Relaxed structures from a DFT study of interstitial C near the interface of SiO2 on 4H-SiC(11-20)

They can include metastable forms and reference structures, such as a clean host or a free molecule. Learned potentials proposed many of the starting structures, and made any amorphous part.

A periodic cell (C81H4O57Si106, charge +2), relaxed in r2SCAN:
248
Lattice="10.6618 0 0 0 10.0772 0 0.455 0.5969 26.1351" pbc="T T T"
C 8.091 2.106 0.544
Si 2.818 0.137 0.632
C 2.855 2.059 0.595
C 6.408 9.534 0.612
Si 8.11 0.203 0.734
C 4.544 7.078 0.655
C 10.021 7.213 0.667
Si 6.317 7.662 0.71
Si 1.058 2.585 0.785
Si 6.306 2.687 0.78
C 1.021 4.497 0.794
C 6.253 4.572 0.823
Si 4.484 5.2 0.758
Si 10.063 5.365 0.774
C 1.087 9.503 0.756
Si 1.181 7.664 0.867
Si 9.029 2.702 2.134
C 9.012 4.611 2.118
Si 5.442 0.143 2.184
Si 0.129 0.16 2.232
Si 3.694 2.653 2.209
C 7.261 7.109 2.214
Si 9.034 7.768 2.224
C 3.675 9.609 2.201
C 9.014 9.648 2.221
C 0.123 2.046 2.259
C 5.457 2.029 2.26
C 3.677 4.54 2.269
Si 1.929 5.159 2.34
Si 7.237 5.24 2.285
Si 3.711 7.716 2.265
C 1.971 7.026 2.357
C 2.79 2.053 3.743
C 8.14 2.087 3.703
C 6.359 9.614 3.724
Si 2.798 0.161 3.765
Si 8.13 0.188 3.768
Si 1.01 2.669 3.81
Si 6.357 2.677 3.79
C 1.004 4.554 3.816
C 6.361 4.57 3.782
Si 4.583 5.2 3.803
Si 9.915 5.221 3.776
C 4.607 7.096 3.773
C 9.909 7.111 3.752
Si 1.034 7.719 3.827
Si 6.371 7.734 3.785
C 1.025 9.603 3.76
Si 0.133 0.163 5.322
Si 5.462 0.166 5.3
C 0.127 2.054 5.324
C 5.466 2.06 5.306
Si 3.685 2.68 5.307
Si 9.02 2.687 5.295
C 3.687 4.57 5.315
C 9.015 4.577 5.282
Si 7.242 5.208 5.333
C 1.917 7.095 5.34
C 7.251 7.101 5.303
Si 3.695 7.723 5.324
Si 9.02 7.732 5.318
C 3.688 9.61 5.292
C 9.014 9.621 5.293
Si 1.91 5.202 5.355
Si 8.127 0.171 6.85
C 2.796 2.06 6.833
C 8.127 2.067 6.826
C 4.582 7.099 6.841
C 9.911 7.104 6.839
C 1.02 9.613 6.848
C 6.351 9.615 6.829
Si 2.797 0.166 6.851
Si 1.018 2.683 6.875
Si 6.35 2.686 6.863
C 1.021 4.571 6.867
C 6.354 4.575 6.852
Si 4.578 5.205 6.867
Si 9.912 5.21 6.853
Si 1.026 7.727 6.878
Si 6.356 7.727 6.855
C 5.459 2.063 8.39
C 10.788 2.064 8.404
Si 3.681 2.685 8.388
Si 9.014 2.689 8.39
C 3.688 4.573 8.39
C 9.019 4.578 8.374
Si 1.914 5.207 8.415
Si 7.244 5.209 8.4
C 1.916 7.102 8.397
C 7.248 7.103 8.377
Si 3.692 7.725 8.388
Si 9.021 7.729 8.393
C 3.683 9.612 8.378
C 9.013 9.617 8.377
Si 5.459 10.246 8.389
Si 10.789 10.248 8.402
C 2.787 2.058 9.906
C 8.12 2.066 9.92
Si 6.344 2.688 9.947
C 1.026 4.576 9.943
C 6.358 4.576 9.931
Si 4.582 5.204 9.938
Si 9.915 5.21 9.925
C 4.588 7.097 9.902
C 9.918 7.104 9.917
Si 1.028 7.73 9.942
Si 6.362 7.729 9.925
C 1.011 9.621 9.934
C 6.344 9.618 9.919
Si 2.789 10.243 9.93
Si 8.121 10.248 9.927
Si 1.013 2.689 9.961
Si 3.667 2.681 11.446
C 7.275 7.106 11.445
Si 3.7 7.714 11.44
C 5.444 2.068 11.483
C 10.772 2.081 11.513
Si 9.002 2.693 11.469
C 3.693 4.563 11.465
C 9.031 4.58 11.453
Si 1.927 5.211 11.489
Si 7.254 5.209 11.473
C 1.924 7.105 11.463
Si 9.046 7.737 11.467
C 3.675 9.604 11.46
C 9.004 9.623 11.456
Si 5.439 10.253 11.467
Si 10.779 10.259 11.486
C 2.734 2.037 12.921
C 4.644 7.038 12.906
C 8.082 2.05 12.997
Si 6.329 2.691 13.049
C 6.375 4.573 13.024
Si 4.594 5.161 13.016
Si 9.946 5.234 12.978
C 9.947 7.116 13.007
Si 1.067 7.746 13.021
Si 6.378 7.742 12.963
C 0.994 9.622 13.018
C 6.302 9.632 12.995
Si 2.761 10.235 13.002
Si 8.08 10.23 12.996
Si 1.017 2.727 13.071
C 1.077 4.624 13.055
Si 8.971 2.733 14.449
Si 3.85 7.682 14.406
Si 3.563 2.595 14.451
C 9.032 4.614 14.485
Si 7.282 5.303 14.508
C 2.067 7.209 14.539
C 7.256 7.163 14.509
Si 9.015 7.707 14.537
C 3.717 9.524 14.492
C 8.984 9.562 14.475
Si 10.693 10.22 14.526
C 5.353 2.043 14.576
C 10.718 2.039 14.592
C 3.719 4.5 14.599
Si 1.987 5.329 14.611
Si 5.444 10.225 14.593
H 8.489 9.94 15.379
H 2.862 2.078 15.641
O 4.748 7.258 15.742
O 0.955 5.061 15.839
O 3.056 9.478 15.819
O 6.193 9.466 15.847
O 5.463 2.698 15.891
O 6.429 5.012 15.872
Si 10.01 5.321 15.925
O 9.695 6.931 15.863
O 0.555 9.467 15.879
O 8.447 2.341 15.972
O 0.338 2.439 15.997
Si 4.982 4.29 15.998
Si 6.282 7.818 15.976
Si 1.778 8.408 15.97
Si 9.684 2.814 16.942
O 9.593 4.431 17.23
O 4.35 4.622 17.442
O 6.907 7.488 17.446
O 1.662 7.603 17.36
O 9.698 2.074 18.347
Si 7.136 8.166 18.904
O 8.585 8.91 18.944
Si 4.55 4.259 18.989
Si 1.724 7.787 18.956
O 5.828 9.105 19.145
O 3.31 7.992 19.25
O 4.14 2.73 19.253
O 0.628 8.928 19.349
O 6.101 4.418 19.408
O 3.604 10.391 19.722
Si 9.302 2.126 19.9
O 3.65 5.188 19.936
O 1.37 6.484 19.869
Si 4.387 9.016 19.867
Si 9.822 9.234 19.956
O 7.752 2.492 20.125
Si 3.31 1.777 20.226
O 1.738 2.131 20.199
O 7.172 7.152 20.169
O 9.675 0.676 20.468
Si 6.896 3.747 20.642
O 10.133 3.207 20.77
Si 2.414 5.695 20.827
Si 0.968 3.012 21.306
O 7.778 4.908 21.34
O 9.681 8.414 21.344
O 4.634 8.624 21.424
O 1.644 4.458 21.529
Si 7.181 6.385 21.578
O 3.696 1.898 21.799
O 5.875 3.281 21.793
O 3.027 6.6 22.039
O 5.677 6.326 22.205
Si 4.423 7.345 22.376
Si 5.002 2.256 22.643
O 0.988 2.239 22.768
O 8.085 7.057 22.762
Si 8.951 8.424 22.761
O 5.841 0.931 22.983
O 7.964 9.645 23.119
Si 7.131 0.693 23.907
O 7.989 2.095 23.945
O 11.053 6.095 23.936
O 4.444 7.862 23.919
O 10.104 8.415 23.913
O 4.601 2.936 24.052
Si 0.928 2.997 24.173
O 10.102 3.691 24.181
O 2.245 3.943 24.354
O 7.942 4.72 24.519
Si 8.692 3.22 24.835
C 10.519 5.808 24.884
Si 3.666 3.636 25.134
Si 3.961 8.345 25.36
Si 10.309 9.055 25.36
O 6.461 10.488 25.387
O 4.304 5.096 25.542
Si 7.369 5.833 25.468
O 7.495 7.423 25.489
O 1.002 9.959 25.513
O 3.868 9.978 25.48
O 9.163 10.18 25.524
O 0.815 2.367 25.665
H 6.052 2.903 25.694
O 2.472 7.722 25.686
H 2.059 5.488 26.096

A periodic cell (C81H4O57Si106, charge +2), relaxed in r2SCAN:
248
Lattice="10.6618 0 0 0 10.0772 0 0.455 0.5969 26.1351" pbc="T T T"
Si 2.792 0.148 0.625
C 2.82 2.075 0.598
C 8.1 2.125 0.566
C 4.559 7.089 0.647
C 6.408 9.543 0.629
Si 8.104 0.229 0.743
C 0.857 4.512 0.739
Si 4.565 5.206 0.711
Si 9.808 5.331 0.711
C 9.993 7.209 0.686
Si 6.344 7.653 0.696
Si 1.008 2.611 0.765
Si 6.327 2.738 0.792
Si 1.154 7.641 0.848
C 1.063 9.492 0.755
C 6.334 4.607 0.865
Si 0.11 0.163 2.227
Si 5.431 0.155 2.174
Si 3.683 2.671 2.188
Si 9.01 2.72 2.163
C 3.662 4.556 2.229
Si 3.703 7.712 2.24
Si 9.018 7.766 2.232
C 3.66 9.614 2.198
C 8.999 9.651 2.239
C 0.106 2.047 2.264
C 5.447 2.043 2.265
C 8.982 4.611 2.271
Si 1.873 5.158 2.263
C 1.955 7.024 2.347
C 7.249 7.112 2.252
Si 7.218 5.231 2.36
C 2.782 2.059 3.744
C 8.117 2.083 3.735
C 6.338 9.62 3.735
Si 2.787 0.166 3.751
Si 8.111 0.19 3.772
Si 1 2.673 3.795
Si 6.333 2.68 3.795
C 0.999 4.556 3.806
C 6.315 4.569 3.841
Si 4.546 5.203 3.784
Si 9.906 5.221 3.796
C 4.587 7.1 3.774
C 9.903 7.113 3.773
Si 1.024 7.719 3.812
Si 6.355 7.739 3.783
C 1.015 9.605 3.763
Si 0.121 0.165 5.311
Si 5.447 0.167 5.296
C 0.115 2.056 5.327
C 5.447 2.058 5.325
Si 3.668 2.683 5.296
Si 9.004 2.69 5.297
C 3.666 4.572 5.321
C 8.999 4.579 5.325
Si 1.897 5.204 5.334
Si 7.223 5.212 5.347
C 1.905 7.097 5.341
C 7.237 7.105 5.319
Si 3.682 7.726 5.31
Si 9.008 7.735 5.316
C 3.673 9.613 5.297
C 9.001 9.622 5.306
Si 2.785 0.167 6.842
Si 8.115 0.171 6.848
C 2.782 2.061 6.839
C 8.113 2.066 6.844
C 4.571 7.101 6.844
C 6.339 9.616 6.839
Si 1.005 2.685 6.863
Si 6.337 2.687 6.859
C 1.008 4.573 6.87
C 6.338 4.574 6.877
Si 4.563 5.208 6.855
Si 9.901 5.214 6.858
C 9.902 7.105 6.851
Si 1.017 7.728 6.867
Si 6.345 7.73 6.852
C 1.008 9.615 6.852
C 5.446 2.061 8.401
C 10.776 2.065 8.409
Si 3.668 2.686 8.377
Si 9.003 2.69 8.386
C 3.678 4.574 8.395
C 9.008 4.577 8.394
Si 1.904 5.21 8.402
Si 7.235 5.212 8.399
C 1.908 7.103 8.399
C 7.24 7.104 8.386
Si 3.684 7.725 8.38
Si 9.014 7.731 8.39
C 3.674 9.613 8.383
C 9.004 9.618 8.386
Si 5.449 10.244 8.385
Si 10.781 10.248 8.395
C 2.775 2.058 9.909
C 8.109 2.065 9.931
Si 1.002 2.692 9.95
Si 6.337 2.69 9.934
C 1.02 4.577 9.946
C 6.35 4.575 9.942
Si 4.574 5.208 9.927
Si 9.91 5.213 9.923
C 4.582 7.098 9.906
C 9.914 7.104 9.923
Si 1.024 7.731 9.934
Si 6.358 7.727 9.92
C 1.005 9.622 9.937
C 6.338 9.616 9.926
Si 2.782 10.242 9.923
Si 8.115 10.246 9.925
Si 3.656 2.684 11.431
C 7.275 7.103 11.447
Si 3.697 7.714 11.436
C 5.431 2.062 11.487
C 10.765 2.081 11.521
Si 8.994 2.696 11.463
C 3.689 4.563 11.468
C 9.028 4.579 11.461
Si 1.923 5.215 11.48
Si 7.254 5.21 11.464
C 1.923 7.106 11.465
Si 9.047 7.736 11.464
C 3.672 9.603 11.465
C 9.002 9.623 11.461
Si 5.436 10.246 11.463
Si 10.777 10.258 11.482
C 2.732 2.035 12.924
C 4.646 7.041 12.911
C 8.071 2.043 13.009
Si 6.324 2.692 13.014
C 6.372 4.564 13.026
Si 4.595 5.162 13.008
Si 9.95 5.237 12.978
C 9.952 7.118 13.009
Si 1.071 7.747 13.018
Si 6.387 7.732 12.962
C 0.995 9.624 13.019
C 6.305 9.625 12.996
Si 2.762 10.233 12.997
Si 8.086 10.224 12.998
Si 1.006 2.733 13.066
C 1.08 4.626 13.057
Si 3.541 2.611 14.444
Si 3.868 7.671 14.422
Si 8.968 2.739 14.453
C 9.041 4.615 14.484
Si 7.297 5.296 14.501
C 2.08 7.221 14.541
C 7.262 7.154 14.508
Si 9.024 7.702 14.54
C 3.714 9.537 14.508
C 8.985 9.56 14.481
Si 10.698 10.219 14.526
C 5.349 2.024 14.614
C 10.716 2.039 14.596
C 3.726 4.499 14.6
Si 1.989 5.333 14.61
Si 5.481 10.197 14.599
H 8.499 9.938 15.389
H 2.871 2.084 15.65
O 0.964 5.063 15.837
O 4.765 7.251 15.752
O 3.067 9.489 15.812
O 5.505 2.685 15.859
O 6.447 4.98 15.861
Si 10.017 5.32 15.932
O 9.708 6.93 15.859
O 6.21 9.445 15.857
O 0.568 9.479 15.879
O 8.441 2.344 15.967
O 0.327 2.44 15.991
Si 4.986 4.3 16
Si 6.309 7.796 15.996
Si 1.781 8.413 15.985
Si 9.671 2.81 16.955
O 9.594 4.43 17.226
O 4.369 4.601 17.433
O 6.97 7.441 17.429
O 1.668 7.599 17.355
O 9.666 2.06 18.342
Si 7.187 8.099 18.915
O 8.61 8.884 18.948
Si 4.577 4.318 19.01
Si 1.729 7.803 18.962
O 5.872 9.015 19.118
O 3.286 8.125 19.218
O 3.925 2.905 19.341
O 0.618 8.917 19.343
O 6.149 4.308 19.357
O 3.868 10.507 19.633
O 1.43 6.467 19.834
Si 9.33 2.129 19.921
O 3.835 5.445 19.866
Si 4.44 9.044 19.856
Si 9.827 9.228 19.983
O 7.23 7.066 20.148
O 7.787 2.464 20.194
Si 3.311 1.76 20.268
O 1.704 1.884 20.261
O 9.697 0.676 20.468
O 10.213 3.235 20.7
Si 6.893 3.709 20.669
Si 2.52 5.701 20.77
Si 1.029 2.953 21.271
O 1.898 4.313 21.301
O 7.754 4.871 21.377
O 9.688 8.425 21.369
O 4.621 8.642 21.41
Si 7.183 6.361 21.602
O 5.799 3.263 21.75
O 3.685 1.823 21.841
O 3.032 6.599 22.028
O 5.661 6.34 22.162
Si 4.425 7.361 22.375
Si 4.99 2.236 22.672
O 10.931 6.058 22.66
O 0.971 2.307 22.773
O 8.068 7.073 22.754
Si 8.939 8.427 22.784
O 5.877 0.945 22.996
O 7.98 9.669 23.123
C 0.497 6.151 23.76
Si 7.163 0.717 23.934
O 4.429 7.894 23.903
O 10.083 8.393 23.94
O 8.024 2.11 23.967
O 4.589 2.922 24.068
Si 0.9 3.069 24.181
O 10.105 3.779 24.205
O 2.252 3.969 24.339
O 7.858 4.708 24.554
Si 8.694 3.291 24.831
Si 3.659 3.656 25.138
Si 3.967 8.354 25.362
Si 10.272 9.039 25.388
O 6.467 10.494 25.4
O 4.314 5.097 25.543
O 7.559 7.453 25.543
O 0.979 9.938 25.52
O 3.86 9.991 25.482
O 9.152 10.195 25.536
O 0.81 2.364 25.642
H 6.049 2.937 25.726
Si 7.918 5.859 25.688
O 2.485 7.728 25.69
H 1.836 5.505 26.003

A periodic cell (C81H4O57Si106, charge +1, net moment 1 μB), relaxed in r2SCAN:
248
Lattice="10.6618 0 0 0 10.0772 0 0.455 0.5969 26.1351" pbc="T T T"
C 2.818 2.037 0.579
C 8.105 2.13 0.557
C 4.551 7.078 0.649
Si 6.354 7.615 0.645
C 6.513 9.504 0.556
Si 2.796 0.123 0.654
Si 8.187 0.226 0.749
C 0.913 4.452 0.738
Si 4.567 5.186 0.717
Si 1.071 2.602 0.801
Si 6.329 2.73 0.775
C 6.329 4.597 0.811
Si 1.112 7.699 0.815
C 1.036 9.55 0.776
Si 9.903 5.258 0.856
C 10.095 7.062 0.981
Si 5.478 0.132 2.155
C 0.108 2.009 2.224
C 5.459 2.024 2.25
Si 3.696 2.657 2.201
Si 8.995 2.701 2.176
C 3.671 4.543 2.231
C 7.245 7.091 2.226
Si 3.706 7.694 2.24
C 3.693 9.597 2.192
Si 0.13 0.122 2.293
C 9 4.563 2.311
Si 1.897 5.155 2.273
Si 7.231 5.205 2.32
C 1.944 7.043 2.321
Si 9.006 7.752 2.283
C 9.013 9.638 2.28
C 2.789 2.041 3.738
C 8.121 2.057 3.741
C 6.349 9.597 3.731
Si 2.809 0.145 3.763
Si 8.118 0.169 3.799
Si 1.013 2.666 3.793
Si 6.341 2.665 3.795
C 1.007 4.547 3.802
C 6.333 4.555 3.817
Si 4.563 5.184 3.79
Si 9.894 5.192 3.83
C 4.587 7.082 3.772
C 9.899 7.092 3.819
Si 1.022 7.693 3.826
Si 6.357 7.713 3.775
C 1.033 9.585 3.799
Si 0.128 0.148 5.336
Si 5.457 0.151 5.299
C 0.12 2.042 5.314
C 5.454 2.043 5.319
Si 3.678 2.668 5.305
Si 9.005 2.676 5.31
C 3.676 4.556 5.318
C 9.007 4.561 5.345
Si 1.904 5.186 5.343
Si 7.229 5.192 5.348
C 1.911 7.079 5.344
C 7.236 7.088 5.315
Si 3.687 7.706 5.317
Si 9.008 7.717 5.348
C 3.684 9.596 5.3
C 9.008 9.606 5.326
C 2.787 2.047 6.836
C 8.117 2.051 6.846
C 4.573 7.086 6.846
C 6.343 9.602 6.839
Si 8.119 0.158 6.864
Si 1.011 2.673 6.867
Si 6.34 2.673 6.866
C 1.013 4.56 6.871
C 6.343 4.561 6.872
Si 4.569 5.192 6.864
Si 9.9 5.195 6.878
C 9.904 7.09 6.869
Si 1.019 7.711 6.878
Si 6.347 7.714 6.856
C 1.015 9.601 6.864
Si 2.791 10.23 6.851
C 5.45 2.051 8.398
C 10.78 2.054 8.405
Si 3.673 2.674 8.385
Si 9.005 2.679 8.396
C 3.681 4.562 8.395
C 9.012 4.566 8.401
Si 1.907 5.195 8.412
Si 7.237 5.197 8.407
C 1.911 7.09 8.403
C 7.241 7.092 8.387
Si 3.686 7.713 8.387
Si 9.015 7.718 8.405
C 3.677 9.601 8.384
C 9.007 9.606 8.394
Si 5.452 10.234 8.389
Si 10.783 10.237 8.406
C 2.779 2.049 9.909
C 8.111 2.056 9.927
Si 6.336 2.679 9.947
C 1.021 4.568 9.948
C 6.351 4.567 9.941
Si 4.576 5.195 9.936
Si 9.909 5.201 9.934
C 4.583 7.088 9.907
C 9.915 7.095 9.931
Si 1.024 7.721 9.942
Si 6.357 7.719 9.926
C 1.006 9.612 9.941
C 6.338 9.609 9.926
Si 2.783 10.234 9.928
Si 8.115 10.239 9.932
Si 1.006 2.681 9.956
Si 3.66 2.674 11.444
Si 3.696 7.707 11.44
C 5.435 2.061 11.487
C 10.766 2.075 11.514
Si 8.995 2.686 11.464
C 3.689 4.556 11.469
C 9.027 4.574 11.462
Si 1.923 5.204 11.487
Si 7.25 5.202 11.474
C 1.922 7.098 11.467
C 7.272 7.099 11.451
Si 9.043 7.73 11.471
C 3.67 9.597 11.463
C 9 9.616 11.464
Si 5.434 10.246 11.466
Si 10.775 10.252 11.486
C 2.728 2.032 12.924
C 4.642 7.033 12.91
C 8.072 2.044 12.986
Si 6.321 2.686 13.045
C 6.371 4.568 13.027
Si 4.59 5.156 13.014
Si 9.946 5.231 12.977
C 9.947 7.113 13.012
Si 1.066 7.741 13.021
Si 6.376 7.737 12.964
C 0.992 9.617 13.019
C 6.298 9.627 12.996
Si 2.758 10.23 12.999
Si 8.075 10.224 12.996
Si 1.012 2.723 13.067
C 1.075 4.62 13.058
Si 8.962 2.734 14.423
Si 3.852 7.679 14.41
Si 3.558 2.593 14.451
C 9.033 4.613 14.48
Si 7.283 5.301 14.503
C 2.068 7.206 14.542
C 7.255 7.161 14.511
Si 9.014 7.704 14.538
C 3.716 9.521 14.488
C 8.979 9.558 14.477
Si 10.687 10.218 14.519
C 5.347 2.04 14.575
C 10.704 2.035 14.58
C 3.717 4.498 14.6
Si 1.984 5.326 14.613
Si 5.442 10.223 14.589
H 8.488 9.937 15.382
H 2.857 2.08 15.643
O 4.754 7.262 15.748
O 0.952 5.056 15.842
O 3.054 9.483 15.814
O 6.193 9.47 15.846
O 8.411 2.344 15.932
O 5.461 2.694 15.889
O 6.439 5.005 15.869
Si 10.007 5.314 15.922
O 9.693 6.925 15.865
O 0.553 9.472 15.875
O 0.307 2.436 15.989
Si 4.989 4.289 15.992
Si 6.29 7.824 15.982
Si 1.777 8.414 15.962
Si 9.637 2.807 16.912
O 9.575 4.421 17.221
O 4.377 4.641 17.433
O 6.934 7.511 17.448
O 1.666 7.62 17.356
O 9.585 2.032 18.292
Si 1.745 7.881 18.94
Si 7.187 8.217 18.896
O 8.612 9.017 18.881
Si 4.598 4.331 18.988
O 5.867 9.138 19.134
O 3.338 8.063 19.212
O 4.265 2.79 19.28
O 0.662 9.051 19.287
O 6.138 4.533 19.428
O 3.64 10.458 19.625
Si 4.416 9.084 19.84
Si 9.278 2.193 19.858
O 3.642 5.262 19.868
O 1.383 6.611 19.886
Si 9.849 9.34 19.897
O 1.826 2.252 20.099
Si 3.38 1.829 20.194
O 7.744 2.559 20.166
O 7.289 7.223 20.167
O 9.704 0.769 20.461
O 10.18 3.337 20.553
Si 6.898 3.832 20.676
Si 2.452 5.802 20.801
Si 0.991 3.14 21.148
O 9.702 8.484 21.252
O 7.815 4.967 21.356
O 4.634 8.731 21.406
O 1.661 4.564 21.468
Si 7.279 6.467 21.596
O 3.757 1.856 21.77
O 5.844 3.372 21.8
O 3.112 6.662 22.001
O 5.762 6.473 22.177
Si 4.48 7.444 22.369
Si 5.045 2.265 22.634
O 0.949 2.375 22.596
Si 9.097 8.467 22.738
O 8.235 7.102 22.753
O 5.981 0.986 22.919
O 8.146 9.669 23.206
O 0.675 7.373 23.732
C 10.751 8.406 23.691
Si 7.241 0.732 23.888
O 8.149 2.076 23.938
O 4.451 7.944 23.905
O 4.555 2.863 24.047
Si 0.894 3.131 23.995
O 0.766 9.614 24.085
O 10.121 3.796 24.205
O 2.23 3.955 24.361
O 7.638 4.582 24.443
Si 8.67 3.334 24.801
Si 3.667 3.629 25.127
O 0.896 2.071 25.306
O 6.555 10.484 25.34
O 7.43 7.422 25.441
Si 3.977 8.36 25.372
Si 0.504 10.494 25.426
O 4.306 5.068 25.539
Si 7.771 5.817 25.514
O 3.875 10.005 25.494
O 9.572 10.378 25.635
H 6.037 2.88 25.733
O 9.379 5.716 25.716
O 2.473 7.797 25.682
H 1.852 5.486 25.998

A periodic cell (C81H4O57Si106), relaxed in r2SCAN:
248
Lattice="10.6618 0 0 0 10.0772 0 0.455 0.5969 26.1351" pbc="T T T"
C 8.115 2.067 0.5
Si 8.21 0.098 0.634
Si 2.775 0.165 0.619
C 2.808 2.089 0.583
C 6.457 9.477 0.575
Si 4.556 5.185 0.728
C 4.532 7.075 0.659
Si 6.329 7.593 0.66
Si 1.002 2.646 0.775
Si 6.331 2.683 0.762
C 0.912 4.543 0.782
C 6.321 4.566 0.812
Si 9.892 5.363 0.783
C 9.996 7.236 0.76
C 1.044 9.543 0.777
Si 1.121 7.691 0.867
Si 5.463 0.132 2.146
Si 9.009 2.708 2.13
Si 3.69 2.664 2.184
C 3.67 4.55 2.245
C 7.251 7.091 2.228
Si 3.696 7.711 2.246
C 3.67 9.615 2.182
Si 0.117 0.171 2.262
C 5.457 2.02 2.253
C 0.11 2.054 2.27
C 9.011 4.607 2.267
Si 1.894 5.17 2.287
Si 7.234 5.205 2.308
Si 9.032 7.755 2.275
C 9.012 9.639 2.266
C 1.952 7.044 2.353
Si 2.801 0.163 3.749
C 2.788 2.055 3.74
C 8.124 2.08 3.721
C 6.347 9.604 3.726
Si 8.115 0.187 3.766
Si 1.006 2.679 3.799
Si 6.342 2.671 3.782
C 1.008 4.56 3.82
C 6.335 4.562 3.815
Si 4.564 5.194 3.785
Si 9.898 5.2 3.809
C 4.591 7.094 3.774
C 9.905 7.1 3.807
Si 1.024 7.714 3.826
Si 6.362 7.721 3.768
C 1.027 9.605 3.783
Si 0.127 0.164 5.321
Si 5.457 0.16 5.287
C 0.122 2.055 5.33
C 5.457 2.053 5.317
Si 3.678 2.678 5.295
Si 9.008 2.686 5.294
C 3.679 4.568 5.322
C 9.008 4.572 5.335
Si 1.904 5.199 5.342
Si 7.232 5.2 5.337
C 7.241 7.097 5.314
Si 3.689 7.719 5.312
Si 9.013 7.728 5.33
C 3.683 9.608 5.296
C 9.006 9.62 5.311
C 1.913 7.094 5.351
Si 2.793 0.163 6.842
Si 8.122 0.168 6.849
C 2.789 2.058 6.838
C 8.12 2.062 6.842
C 4.577 7.096 6.847
Si 6.351 7.723 6.848
C 6.346 9.611 6.836
Si 1.012 2.683 6.868
Si 6.343 2.681 6.858
C 1.016 4.571 6.877
C 6.346 4.571 6.87
Si 4.572 5.201 6.858
Si 9.902 5.205 6.866
C 9.906 7.101 6.864
Si 1.021 7.723 6.874
C 1.015 9.612 6.861
C 5.454 2.06 8.399
C 10.784 2.063 8.412
Si 3.676 2.682 8.381
Si 9.008 2.687 8.39
C 3.685 4.571 8.396
C 9.016 4.575 8.398
Si 1.91 5.204 8.409
Si 7.241 5.205 8.4
C 1.914 7.1 8.406
C 7.244 7.101 8.386
Si 3.69 7.722 8.382
Si 9.019 7.727 8.396
C 3.68 9.61 8.383
C 9.009 9.616 8.39
Si 5.456 10.242 8.383
Si 10.786 10.246 8.4
C 2.784 2.057 9.912
C 8.116 2.064 9.931
Si 6.34 2.686 9.944
C 6.356 4.574 9.94
Si 4.58 5.202 9.932
Si 9.913 5.208 9.929
C 4.587 7.096 9.908
C 9.918 7.103 9.929
Si 1.028 7.729 9.94
Si 6.362 7.726 9.921
C 1.01 9.62 9.941
C 6.342 9.616 9.925
Si 2.788 10.241 9.925
Si 8.12 10.246 9.927
Si 1.01 2.688 9.957
C 1.026 4.576 9.951
Si 3.666 2.68 11.443
C 7.277 7.105 11.45
Si 3.702 7.713 11.438
C 5.442 2.067 11.489
C 10.771 2.081 11.521
Si 9 2.692 11.469
C 3.694 4.562 11.468
C 9.032 4.58 11.463
Si 1.928 5.21 11.486
Si 7.255 5.208 11.47
C 1.927 7.104 11.47
Si 9.048 7.736 11.468
C 3.676 9.603 11.464
C 9.005 9.623 11.464
Si 5.44 10.252 11.464
Si 10.78 10.258 11.485
C 2.734 2.036 12.925
C 4.648 7.038 12.912
C 8.082 2.05 13.001
Si 6.329 2.69 13.046
C 6.378 4.573 13.026
Si 4.596 5.161 13.01
Si 9.95 5.234 12.977
C 9.953 7.116 13.012
Si 1.073 7.746 13.023
Si 6.383 7.741 12.962
C 0.998 9.622 13.022
C 6.304 9.632 12.998
Si 2.765 10.234 13.001
Si 8.082 10.23 12.997
Si 1.017 2.727 13.073
C 1.081 4.624 13.059
Si 3.566 2.596 14.45
Si 8.971 2.736 14.447
Si 3.86 7.682 14.414
C 9.039 4.615 14.485
Si 7.291 5.305 14.5
C 2.075 7.211 14.547
C 7.264 7.165 14.508
Si 9.022 7.707 14.536
C 3.723 9.524 14.493
C 8.987 9.562 14.478
Si 10.696 10.223 14.524
C 5.355 2.042 14.576
C 10.715 2.041 14.597
C 3.724 4.501 14.594
Si 1.992 5.33 14.611
Si 5.45 10.223 14.594
H 8.495 9.938 15.383
H 2.866 2.087 15.645
O 0.961 5.058 15.84
O 4.765 7.265 15.75
O 3.061 9.484 15.821
O 5.468 2.7 15.889
O 6.445 5.009 15.864
Si 10.015 5.319 15.924
O 9.704 6.93 15.862
O 0.56 9.476 15.878
O 6.203 9.468 15.85
O 8.438 2.347 15.967
O 0.327 2.436 16.006
Si 4.993 4.295 15.985
Si 6.304 7.82 15.986
Si 1.783 8.416 15.974
Si 9.667 2.813 16.948
O 9.591 4.433 17.227
O 4.369 4.654 17.416
O 6.967 7.486 17.438
O 1.655 7.626 17.366
O 9.65 2.073 18.348
Si 7.19 8.118 18.929
Si 4.588 4.313 18.968
Si 1.739 7.801 18.965
O 8.626 8.882 19.006
O 5.881 9.045 19.15
O 3.302 8.11 19.233
O 3.933 2.89 19.267
O 6.162 4.286 19.316
O 0.63 8.896 19.415
O 3.835 10.498 19.642
O 1.454 6.443 19.807
Si 9.333 2.137 19.926
O 3.861 5.409 19.882
Si 4.44 9.049 19.87
Si 9.839 9.23 20.047
Si 3.294 1.783 20.221
O 1.688 1.921 20.214
O 7.785 2.451 20.214
O 7.221 7.083 20.166
O 9.72 0.692 20.481
Si 6.89 3.712 20.645
O 10.209 3.245 20.709
Si 2.537 5.693 20.759
Si 1.029 2.958 21.273
O 1.891 4.325 21.309
O 7.756 4.873 21.34
O 4.621 8.655 21.426
O 9.695 8.48 21.464
Si 7.201 6.359 21.613
O 5.781 3.302 21.723
O 3.652 1.895 21.792
O 3.055 6.6 22.006
O 5.685 6.367 22.192
Si 4.432 7.372 22.392
Si 4.938 2.307 22.647
O 1.016 2.305 22.766
C 0.404 6.219 22.848
O 8.125 7.016 22.769
Si 8.883 8.442 22.852
O 5.785 0.997 22.98
O 7.786 9.594 23.052
Si 7.068 0.69 23.885
O 0.769 6.33 23.906
O 4.398 7.898 23.915
O 8.075 1.962 23.95
O 4.537 2.993 24.033
O 10.014 3.723 24.022
O 9.895 8.594 24.095
Si 0.845 3.115 24.154
O 2.205 4.008 24.332
O 7.577 4.522 24.432
Si 8.632 3.267 24.753
Si 3.611 3.692 25.134
Si 3.943 8.361 25.383
O 6.462 10.417 25.359
O 4.277 5.123 25.544
Si 7.748 5.759 25.503
O 7.422 7.382 25.462
O 3.849 10.003 25.477
O 0.743 2.472 25.639
Si 10.066 9.182 25.591
O 0.818 10.049 25.596
H 6.004 2.843 25.738
O 9.355 5.621 25.683
O 2.44 7.791 25.691
H 1.894 5.537 26.048
